First-principles data

[SG4] C2 Si1 W1 in Pmn2₁: formation energy per atom = 0.35 eV atom⁻¹